Calculated properties

Within GGA-PBEsol, Lu6In2S7O5 in P1 (remark: doubtful: the cell and its end members may not have kept one structure) is found to have a ΔE_mix vs. R-3 Lu₃InO₆ and R-3 Lu₃InS₆ of 108.0 meV per atom.